First-principles data

Zn₂Al (Cmmm, no. 65) by optB86b-vdW => N(E) within ~0.2 eV of EF 0.282 states/eV per atom